First-principles data

The initial uptake of tricarbonyl(1,3-cyclohexadiene)ruthenium after the inhibitor acetylacetone (enol) (100 Pa; a full layer wherever it stays) on bare Ru(0001) versus methylated amorphous SiO2 (a model of SiOCH), with 2.8 Si-CH3 and 1.4 OH per nm² (precursor at 10 Pa) was studied in transition-state theory on r2SCAN+rVV10 (no better than guessing on published processes) (remark: this method missed its lab check on sticking probabilities; first steps on ideal surfaces, not a film's selectivity; one patch of a glass that a learned potential made; the limits are for a further step that takes 1 s or no time; the slab may have a lower form; this approach missed its lab check on selectivity; uptake on Ru(0001) is rough), where its lower limit of log10 of the uptake rate on Ru(0001) over that on SiOCH (150 °C) equals -0.5, its lower limit of log10 of the uptake rate on Ru(0001) over that on SiOCH (250 °C) equals -0.4, its lower limit of log10 of the uptake rate on Ru(0001) over that on SiOCH (350 °C) equals -0.2, its upper limit of log10 of the uptake rate on Ru(0001) over that on SiOCH (150 °C) equals 0.5, its upper limit of log10 of the uptake rate on Ru(0001) over that on SiOCH (250 °C) equals 1.7 and its upper limit of log10 of the uptake rate on Ru(0001) over that on SiOCH (350 °C) equals 1.3.
Within rev-vdW-DF2//r2SCAN+rVV10, the reaction HfCp(NMe2)3 → C11H22HfN3* + H* (by C-H scission; HfCp(NMe2)3 = (cyclopentadienyl)tris(dimethylamido)hafnium) at a full inhibitor layer of 1,3-dimethylimidazol-2-ylidene (bound by IMe → C5H7N2* + ½ H2; 3.4 per nm²), less one molecule per cell, on bare Cu(111) surface (A = 1.48 nm² per cell) (remark: not checked against measurements; a higher saddle may lie on the way; an unconfirmed saddle; the inhibitors move aside, over an unknown barrier) is found to have a transition-state energy (relative to the separated reactants) of 1.02 eV, an activation barrier (from the adsorbed state) of 1.78 eV and a shift of the transition-state energy by the inhibitor (inhibited less uninhibited surface, each at its best site) of 1.36 eV.
the reaction cyclo[CH2CH2CH2CH2CH2CH]* → cyclo[CH2CH2CH2CH2CHCH]* + H* on Ru(10-15) was studied in RPBE//rev-vdW-DF2 (remark: not checked against measurements), where its reaction energy (each species adsorbed separately) equals -0.60 eV.
the reaction Al(N(CH3)2)3Cl* → Al(N(CH3)2)2Cl* + N(CH3)2* on Al/Co-terminated CoAl(110) was studied in optB88-vdW//rev-vdW-DF2 (remark: this method puts whole depositions too far uphill), where its reaction energy (each species adsorbed separately) equals -0.69 eV.
Within PBE0-D3(BJ)//ωB97X-D3(BJ), the gas-phase ion-pair formation e⁻ + Mn(MeCp) → Mn⁺ + MeCp⁻ + e⁻ (remark: not checked against measurements) is found to have a thermochemical threshold energy at 0 K of 8.05 eV.
Within r2SCAN meta-GGA, Si in Fd-3m (under a constant hydrostatic pressure of 8 GPa, in shear on (111) along [11-2], other stresses relaxed, stress and strain counted from the hydrostatic state) is found to have a strain normal to the plane (at 21% shear strain) of 0.0 %, a strain normal to the plane (at 24.5% shear strain) of -0.2 %, a strain normal to the plane (at 28% shear strain) of -0.5 %, a strain normal to the plane (at 31.5% shear strain) of -0.8 % and a strain normal to the plane (at 35% shear strain) of -1.2 %.
interstitial O in amorphous In-Zn oxide (In:Zn = 1:3) (at a site where it rests at charge 0 as a peroxide ion, with O bonded to Zn at 2.08 Å, In at 2.27 Å, and O bonded to Zn at 2.02 Å, Zn at 2.02 Å, Zn at 2.05 Å) was studied in DD-PBE0 (remark: a learned potential made the glass; not checked against measurements, and a related check on crystals missed; a single hole may be bound too weakly; one site in one model; includes a lasting rearrangement of the glass), where its transition level below conduction band (0/-1) equals 0.39 eV, its transition level below conduction band (-1/-2) equals 1.46 eV, its transition level above valence band (0/-1) equals 2.25 eV and its transition level above valence band (-1/-2) equals 1.18 eV.
The reaction O-[C3H9Si]* + Hf(NMe2)4 → O-Hf(NMe2)3* + [C3H9Si]NMe2 (Hf(NMe2)4 = tetrakis(dimethylamido)hafnium) at a full inhibitor layer of (dimethylamino)trimethylsilane (bound by SiMe3(NMe2) + H* → SiC3H9* + C2H7N; 2.0 per nm²), less one molecule per cell, on β-Si3N4(0001) with 6.0 OH and 6.0 NH per nm² (1.50 nm² cell, gas at 10 Pa) was studied in transition-state theory on ωB97M-V//r2SCAN+rVV10 (remark: not checked against measurements; an unconfirmed saddle; the separated products may be too high; the slab has a lower form; with estimated vibrations), where its log10 of the net rate per site in s⁻¹, ignoring competing reactions (150 °C) equals -17.4, its log10 of the net rate per site in s⁻¹, ignoring competing reactions (250 °C) equals -14.1 and its log10 of the net rate per site in s⁻¹, ignoring competing reactions (350 °C) equals -12.3.
a vacant O site near the interface of (001)-oriented monoclinic HfO2 on amorphous SiO2 (3.4 Å into monoclinic HfO2 from interface 1, site bonded to 3 Hf) was studied in TASK (remark: one site in one model; a metastable level in HSE06; the same calculation in HSE06 missed its lab check), where its transition level above valence band of monoclinic HfO2 (0/-1) equals 5.48 eV and its transition level above valence band of monoclinic HfO2 (-1/-2) equals 4.86 eV.
the Mo_2 cluster on α-cristobalite SiO2(101) (2.4 OSiMe3/nm², 2.4 OH/nm²) (prior to any reaction with the substrate) was studied in rev-vdW-DF2 (remark: the same calculation in r2SCAN+rVV10 missed its lab check; an atom lies within the surface; may include a change of the surface itself; rests on an intact structure that is metastable against reacting with the surface), where its energy of the heaped or upright form less the flat-lying form equals -0.17 eV.
Within r2SCAN + a Boltzmann-Landauer line model, a polycrystalline CsCl-type NiAl interconnect with a 1 nm non-conducting liner (trench twice as deep as wide, 295 K, diffuse walls, no grain boundaries) (remark: not checked against measurements; some of the line model's inputs missed their lab checks) is found to have a resistance per length (12 nm wide trench) of 486 Ω/μm.
Re on Al's site in Al6Re in Cmcm (site of multiplicity 8 and symmetry m..) was studied in PBEsol + dilute-defect thermodynamics with r2SCAN vibrations (remark: not checked against measurements), where its log10 of the equilibrium concentration per lattice site at 400 °C (stoichiometric crystal) equals -11.7, its log10 of the equilibrium concentration per lattice site at 400 °C (0.2 at.% excess Al) equals -19.7 and its log10 of the equilibrium concentration per lattice site at 400 °C (0.2 at.% excess Re) equals -2.7.